Formula	Symmetry	Case	Theory	Calculated smallest direct gap [eV]
SnSe$_{2}$O$_{6}$	Pa-3, cubic	-	DFT-LDA	2.861
ordered W$_{0.25}$Mo$_{0.75}$O$_{3}$	-	ultrathin sheet	HSE06@PBE	3.884
NbW₂ReSe₈	Pmm2	on the lattice of NbW2ReS8	LAK	1.103
ordered In$_{0.5}$Al$_{1.5}$O$_{3}$	R3, rhombohedral	(0001)-plane biaxial strain: +2.4%	HSE06@PBE	5.053